Calculated properties

Calculations on the initial uptake of Mo(C6H6)2 after the inhibitor aniline (100 Pa; a full layer wherever it stays) on uncovered TiN(100) compared with amorphous Al2O3 having an OH density of 7.2 nm⁻² (gas-phase precursor at a pressure of 10 Pa) with transition-state theory on rev-vdW-DF2//r²SCAN+rVV10 (no better than guessing on published processes) (remark: this method missed its lab check on sticking probabilities; first steps on ideal surfaces, not a film's selectivity; one patch of a glass that a learned potential made; the slab has a lower form; this approach missed its lab check on selectivity; uptake on TiN(100) is rough) yield a base-10 logarithm of the TiN(100)-to-Al2O3 uptake rate ratio at 150 °C of -32.9, a base-10 logarithm of the TiN(100)-to-Al2O3 uptake rate ratio at 250 °C of -26.8 and a base-10 logarithm of the TiN(100)-to-Al2O3 uptake rate ratio at 350 °C of -22.7.